Calculated properties

With PBE, we obtain for simple cubic elemental antimony (remark: doubtful: it includes the strain energy of another functional's geometry) a total energy with respect to the R-3m structure of 64.26 meV/atom.
With PBE+D3(BJ), we obtain for trigonal cadmium dichloride (No. 164) a total energy with respect to the R-3m structure of 0.12 meV/atom.
With revPBE+D3(BJ), we obtain for CuPt-ordered GaInSb2 (No. 160) (remark: doubtful: it includes the strain energy of another functional's geometry) a total energy with respect to the R-3m structure of -30.07 meV/atom.
With GFN1-xTB (tight binding), we obtain for hexagonal gallium monophosphide (No. 194) a total energy with respect to the R-3m structure of 254.6 meV/atom.
With TPSS, we obtain for cubic ZnMg3O4 (No. 221) (remark: doubtful: it includes the strain energy of another functional's geometry) a total energy with respect to the R-3m structure of -2.96 meV/atom.
With WC, we obtain for orthorhombic hafnium zirconate (No. 65) (remark: doubtful: it includes the strain energy of another functional's geometry) a total energy with respect to the R-3m structure of 10.71 meV/atom.
With PBEsol, we obtain for CdI2-type iron dichloride (C2/m before relaxation) (remark: doubtful: it includes the strain energy of another functional's geometry) a total energy with respect to the R-3m structure of 0.78 meV/atom.
Calculations on 2H-WS2 (P63/mmc) with PET-MAD-S 1.6 (machine-learned potential) (remark: doubtful: it includes the strain energy of another functional's geometry) yield a total energy with respect to the R-3m structure of -282.0 meV/atom.